Computed values

ZrAs [P63/mmc] (started as NiAs type) was studied in HSE03+SOC, where its density of states within about 0.2 eV of the Fermi level equals 0.508 states/eV per atom and its mean Fermi velocity equals 4.489 10⁵ m/s.
Within HSE06, TaRuCo [P63/mmc, #194] (+3% uniaxial strain parallel to [0001]) is found to have a density of states within about 0.2 eV of the Fermi level of 0.362 states/eV per atom, an energy relative to the unstrained cell of 15.14 meV/atom and a uniaxial stress, positive in tension of 11.48 GPa.
Within MS0, epsilon1-Cu3Ge [Pmmn] (-1.5% biaxial strain in the (001) plane) is found to have a density of states within about 0.2 eV of the Fermi level of 0.275 states/eV per atom.
Within LDA, BiIn2SbTe6 [Pm] (-1.5% biaxial strain in the (001) plane) is found to have a density of states within about 0.2 eV of the Fermi level of 0.101 states/eV per atom.
Within LDA, HfZrSe2Te2 [P-3m1, #164] ((0001) in-plane biaxial strain of +0.5%) is found to have a density of states within about 0.2 eV of the Fermi level of 0.254 states/eV per atom.
Within PBEsol, ordered Hf0.5Zr1.5Au [P4mm, #99] is found to have a density of states within about 0.2 eV of the Fermi level of 0.475 states/eV per atom, a shear modulus (Hill average) of 49.76 GPa, a Young's modulus (Hill average) of 133.0 GPa, an elastic constant C11 of 198.0 GPa, an elastic constant C12 of 86.00 GPa and an elastic constant C13 of 121.0 GPa.
B19 MoIr [Pmma] (-1% uniaxial strain along [001]) was studied in HSE06, where its density of states within about 0.2 eV of the Fermi level equals 0.513 states/eV per atom, its mean Fermi velocity equals 6.824 10⁵ m/s, its energy relative to the unstrained cell equals 2.471 meV/atom and its uniaxial stress, positive in tension equals -5.555 GPa.
Within rev-vdW-DF2, Y2HfAs3 [P-3m1, #164] is found to have a density of states within about 0.2 eV of the Fermi level of 0.285 states/eV per atom.
Within BEEF-vdW, TiNbV2N4 [P3m1, #156] is found to have a density of states within about 0.2 eV of the Fermi level of 0.501 states/eV per atom.
B2 RhHf was studied in PBEsol, where its density of states within about 0.2 eV of the Fermi level equals 0.893 states/eV per atom and its mean Fermi velocity equals 5.663 10⁵ m/s.
Within MS1, α-Sn ([110]–[001] shear strain: +6.75%) is found to have a density of states within about 0.2 eV of the Fermi level of 0.083 states/eV per atom, an energy relative to the unstrained cell of 13.19 meV/atom and a shear stress of 1.816 GPa.
Within PBEsol, SmIr2Si2 [I4/mmm, #139] is found to have a density of states within about 0.2 eV of the Fermi level of 1.790 states/eV per atom, a spin polarisation near the Fermi level of 81.38 % and a largest spin moment on one atom of 5.486 μB.
Ca2HfZrSbP3 [Pm, #6] (at a pressure of 2 GPa) was studied in HSE06, where its density of states within about 0.2 eV of the Fermi level equals 0.109 states/eV per atom.
Within r²SCAN, ZrAl2Ga [P4/mmm, #123] (keeping the ZrZn2Ga lattice) is found to have a density of states within about 0.2 eV of the Fermi level of 0.413 states/eV per atom, a mean Fermi velocity of 7.618 10⁵ m/s, a Drude plasma energy (mean over directions) of 7.046 eV, a Drude plasma energy (in the basal plane) of 6.847 eV, a Drude plasma energy (along c) of 7.428 eV and a resistivity times mean free path, ρλ (mean over directions) of 9.167 10⁻¹⁶ Ω m².
Within HSE06, Hf2Ta2C3N [Pmmm] is found to have a density of states within about 0.2 eV of the Fermi level of 0.176 states/eV per atom.
In7Pb2 [P-31m, #162] was studied in HSE12s (remark: doubtful), where its density of states within about 0.2 eV of the Fermi level equals 0.435 states/eV per atom.
TiIrRhGa [F-43m] was studied in HSE06, where its density of states within about 0.2 eV of the Fermi level equals 0.752 states/eV per atom and its mean Fermi velocity equals 3.065 10⁵ m/s.
Within PBEsol, YTi2 [R-3m, #166] (keeping the YSc2 lattice) is found to have a density of states within about 0.2 eV of the Fermi level of 1.762 states/eV per atom, a mean Fermi velocity of 1.824 10⁵ m/s, a Drude plasma energy (mean over directions) of 2.555 eV, a Drude plasma energy (in the basal plane) of 2.758 eV, a resistivity times mean free path, ρλ (mean over directions) of 15.32 10⁻¹⁶ Ω m² and a resistivity times mean free path, ρλ (in the basal plane) of 12.88 10⁻¹⁶ Ω m².
Within r2SCAN+D3(BJ), TiNbSe4 [P2/m, #10] (+2% equibiaxial strain in (001), other strain components zero) is found to have a density of states within about 0.2 eV of the Fermi level of 0.509 states/eV per atom, an energy relative to the unstrained cell of 8.187 meV/atom and a mean in-plane stress, positive in tension of 2.909 GPa.
Within PBEsol, CaCoRuGe2 [I-4m2, #119] is found to have a density of states within about 0.2 eV of the Fermi level of 0.586 states/eV per atom, a shear modulus (Hill average) of 56.88 GPa, a Young's modulus (Hill average) of 146.0 GPa, an elastic constant C11 of 184.1 GPa, an elastic constant C12 of 79.97 GPa and an elastic constant C13 of 80.13 GPa.
TaSnS3Te [P3m1, #156] was studied in rVV10, where its density of states within about 0.2 eV of the Fermi level equals 0.734 states/eV per atom.
Zr3Nb3N4 [R32, #155] was studied in HSE06, where its density of states within about 0.2 eV of the Fermi level equals 0.381 states/eV per atom.
Within LDA, TiRuCoGa [F-43m] (at 2 GPa) is found to have a density of states within about 0.2 eV of the Fermi level of 0.131 states/eV per atom.
Within LDA, Au2Cu2SnSb [I4mm] is found to have a density of states within about 0.2 eV of the Fermi level of 0.311 states/eV per atom.
Within LDA, ZrCuGaAl [Pmmm, #47] is found to have a density of states within about 0.2 eV of the Fermi level of 0.363 states/eV per atom and a mean Fermi velocity of 5.700 10⁵ m/s.
Within revTPSS, L12 TiAl3 [Pm-3m, #221] (+0.5% uniaxial strain parallel to [110]) is found to have a density of states within about 0.2 eV of the Fermi level of 0.582 states/eV per atom, a mean Fermi velocity of 5.217 10⁵ m/s, an energy relative to the unstrained cell of 0.139 meV/atom and a uniaxial stress, positive in tension of 0.973 GPa.
Within LDA, Hf4O [Pm-3m, #221] is found to have a density of states within about 0.2 eV of the Fermi level of 0.682 states/eV per atom.
L12 PdCu3 was studied in optB88-vdW, where its density of states within about 0.2 eV of the Fermi level equals 0.374 states/eV per atom and its mean Fermi velocity equals 7.093 10⁵ m/s.
Within r²SCAN, TaHf3C4 [Pm-3m, #221] is found to have a density of states within about 0.2 eV of the Fermi level of 0.176 states/eV per atom.
TiNbZn2 [P4/mmm, #123] (-1% uniaxial strain parallel to [100]) was studied in HSE06, where its density of states within about 0.2 eV of the Fermi level equals 0.482 states/eV per atom, its mean Fermi velocity equals 5.074 10⁵ m/s, its energy relative to the unstrained cell equals 0.679 meV/atom and its uniaxial stress, positive in tension equals -1.321 GPa.
Zn3PdAg [C2/c, #15] (keeping the Ni3PdAg lattice) was studied in PBEsol, where its density of states within about 0.2 eV of the Fermi level equals 0.270 states/eV per atom.
Within PBEsol, tetragonal YC2 (+2% equibiaxial strain in (001), other strain components zero) is found to have a density of states within about 0.2 eV of the Fermi level of 0.257 states/eV per atom, a mean Fermi velocity of 9.298 10⁵ m/s, an energy relative to the unstrained cell of 8.797 meV/atom and a mean in-plane stress, positive in tension of 4.987 GPa.